DFT results

1. low-density amorphous SiO2 network, one CO2 molecule, in the limiting constriction of one cell, whose centre lies 2.91 Å from the nearest atom of the undistorted network, shortest contact 2.93 Å for O···O: r2SCAN+rVV10 (remark: the glass is a bond-switching model; one of the path's saddles is unconfirmed, so the barrier may be too low; the top is approximate, as no saddle converged) length of the jump through the saddle point 1.6 Å, largest net host-atom displacement for the hop across the barrier 0.5 Å, barrier height of that single hop above the higher of its two minima, at coarser numerical settings 0.01 eV, ΔE‡ for that one hop from the deeper to the shallower site (coarser settings) 0.09 eV
2. a-GeS2, one Cl2 molecule, closest guest–host pair Cl···S at 2.82 Å, in one cell's bottleneck centred 2.29 Å from the nearest atom of the glass without the guest: r2SCAN+rVV10 (remark: a learned potential made the glass; for the intact gas, which may also react with the glass) length of the jump through the saddle point 2.5 Å, largest net host-atom displacement for the hop across the barrier 0.8 Å, barrier height of that single hop above the higher of its two minima, at coarser numerical settings 0.47 eV, ΔE‡ for that one hop from the deeper to the shallower site (coarser settings) 0.52 eV